Simulation summary

breaking of the Si-Sn bond in a cluster model of SiGeSn, SiF3-SnH3, on reaction with OH⁻ in the aqueous phase, 3 further explicit waters, etchant at 1 mol/L, associative path | ωB97M-V/C-PCM//B3LYP-D4 (remark: this method missed its lab check) | Gibbs energy of the fourth intermediate relative to the separated reactants (with the bond broken and a new group on the center, 25 °C) -75.7 kJ/mol | Gibbs energy change from the isolated reactants to the fifth transition state (H transfer) at 25 °C -77.3 kJ mol⁻¹ | relative free energy of the product complex (PC) at 25 °C, with the sum of the isolated reactants set to zero -173.5 kJ mol⁻¹
H2SO4-assisted hydrolysis of the Si–N bond in the silicon nitride cluster model Si(NH2)2F-NHSiH3 in aqueous solution, 3 further explicit waters, etchant at 1 mol/L, its parts already together, associative path | r2SCAN-D4/SMD//B3LYP-D4 (remark: this method missed its lab check) | Gibbs free energy change from the separated reactants to the fourth intermediate (an adduct) at 25 °C -69.2 kJ mol⁻¹ | ΔG‡ of TS5 measured from the separated reactants (2 H transfers, 25 °C) -64.0 kJ mol⁻¹ | ΔG(INT5, adduct) at 25 °C relative to separated reactants -113.7 kJ mol⁻¹ | G(TS6, Si-O breaking) − G(separated reactants) at 25 °C -43.9 kJ mol⁻¹ | free-energy change for forming the sixth intermediate (adduct) from the separated reactants at 25 °C -59.6 kJ mol⁻¹ | Gibbs energy of the seventh transition state relative to the separated reactants (Si-O forms, 25 °C) -43.4 kJ/mol
Si(OH)F2-OSiH3 + 2 HF reaction (aqueous, Si-O cleavage, SiO2 cluster model), 3 further explicit waters, etchant at 1 mol/L, its parts already together, associative path | LC-ωPBE-D3(BJ)/SMD//B3LYP-D4 (remark: this method missed its lab check) | Gibbs free energy change from the separated reactants to the fourth intermediate (an adduct) at 25 °C 8.2 kJ mol⁻¹ | ΔG(INT5, adduct) at 25 °C relative to separated reactants -10.0 kJ mol⁻¹ | Gibbs energy of the sixth transition state relative to the separated reactants (Si-O breaks and H transfer, 25 °C) 26.0 kJ/mol | relative free energy of the product complex (PC) at 25 °C, with the sum of the isolated reactants set to zero -6.0 kJ mol⁻¹
HF-assisted hydrolysis of the Si–N bond in the silicon nitride cluster model SiF3-N(SiH3)2 in aqueous solution, 3 further explicit waters, etchant at 1 mol/L, associative path | r2SCAN-D4/SMD//B3LYP-D4 (remark: this method missed its lab check) | Gibbs free energy change from the separated reactants to the fourth intermediate (an adduct) at 25 °C -22.4 kJ mol⁻¹ | Gibbs energy of the fifth transition state relative to the separated reactants (Si-F breaks and 2 H transfers, 25 °C) 39.1 kJ/mol | ΔG(INT5, adduct) at 25 °C relative to separated reactants 15.0 kJ mol⁻¹ | G(TS6, Si-N breaking) − G(separated reactants) at 25 °C 11.5 kJ mol⁻¹ | relative free energy of the product complex (PC) at 25 °C, with the sum of the isolated reactants set to zero -17.5 kJ mol⁻¹
Si–O bond-breaking reaction in aqueous HF etching of As-doped oxide, modeled by the SiF3-OAs(OH)2 cluster, 3 further explicit waters, etchant at 1 mol/L, associative path | LC-ωPBE-D3(BJ)/SMD//B3LYP-D4 (remark: this method missed its lab check; a structure keeps a stray imaginary mode) | Gibbs free energy change from the separated reactants to the fourth intermediate (an adduct) at 25 °C 10.6 kJ mol⁻¹
the aqueous cleavage of the Si-O bond of Si(NH2)2(OH)-OSiH3 (a cluster model of silicon oxynitride) by water (helped by H3PO4), 3 further explicit waters, etchant at 1 mol/L, associative path | r2SCAN-D4/SMD//B3LYP-D4 (remark: this method missed its lab check) | Gibbs free energy change from the separated reactants to the fourth intermediate (an adduct) at 25 °C -57.9 kJ mol⁻¹ | G_rel of the 5th TS (Si-O bond scission, T = 25 °C, referenced to separated reactants) -26.4 kJ mol⁻¹ | ΔG(INT5, adduct) at 25 °C relative to separated reactants -60.9 kJ mol⁻¹ | Gibbs energy of the sixth transition state relative to the separated reactants (Si-O forms, 25 °C) -13.9 kJ/mol | free-energy change for forming the sixth intermediate (adduct) from the separated reactants at 25 °C -45.8 kJ mol⁻¹ | Gibbs free energy change ΔG from the free reactants to the 7th intermediate (adduct) at 25 °C -36.6 kJ mol⁻¹
the aqueous cleavage of the Si-N bond of Si(NH2)2F-NHSiH3 (a cluster model of silicon nitride) by NH3, 3 further explicit waters, etchant at 1 mol/L, associative path | ωB97M-V/SMD//B3LYP-D4 (remark: this method missed its lab check) | Gibbs free energy change from the separated reactants to the fourth intermediate (an adduct) at 25 °C 68.8 kJ mol⁻¹ | Gibbs energy change from the isolated reactants to the fifth transition state (H transfer) at 25 °C 69.7 kJ mol⁻¹ | ΔG(INT5, adduct) at 25 °C relative to separated reactants 64.1 kJ mol⁻¹ | G(TS6, Si-N breaking) − G(separated reactants) at 25 °C 72.7 kJ mol⁻¹ | relative free energy of the product complex (PC) at 25 °C, with the sum of the isolated reactants set to zero 4.8 kJ mol⁻¹
H3O⁺-assisted Si–N scission of Si(OSiH3)(NH2)2-NHSiH3 (SiON cluster model) by HF in water, 3 further explicit waters, etchant at 1 mol/L, its parts already together, associative path | PBE0-D3(BJ)/SMD//B3LYP-D4 (remark: this method missed its lab check) | Gibbs free energy change from the separated reactants to the fourth intermediate (an adduct) at 25 °C -73.0 kJ mol⁻¹ | ΔG‡ of TS5 measured from the separated reactants (2 H transfers, 25 °C) -73.4 kJ mol⁻¹ | ΔG(INT5, adduct) at 25 °C relative to separated reactants -123.4 kJ mol⁻¹ | G(TS6, Si-N breaking) − G(separated reactants) at 25 °C -97.5 kJ mol⁻¹ | relative free energy of the product complex (PC) at 25 °C, with the sum of the isolated reactants set to zero -125.2 kJ mol⁻¹